{"formula": "ordered Mg0.5Zn0.5O", "sg": "P3m1, no. 156", "case": "-1% uniaxial deformation along [0001]", "xc": "GGA-PBE", "lattice parameter a [angstrom]": 3.310, "c [angstrom]": 5.156, "D_calc [g/cm³]": 4.130, "average nearest-neighbor distance [angstrom]": 1.994, "minimum first-shell coordination distance d_min of O [angstrom]": 1.985, "maximum distance from O to its first-shell neighbors [angstrom]": 2.007}
{"formula": "Zn2SnGeO6", "sg": "R3", "case": "+0.75% biaxial strain in the (0001) plane", "xc": "r²SCAN", "lattice parameter a [angstrom]": 5.196, "c [angstrom]": 13.81, "D_calc [g/cm³]": 6.450, "average nearest-neighbor distance [angstrom]": 1.954, "minimum first-shell coordination distance d_min of Sn [angstrom]": 2.043, "maximum distance from Sn to its first-shell neighbors [angstrom]": 2.110}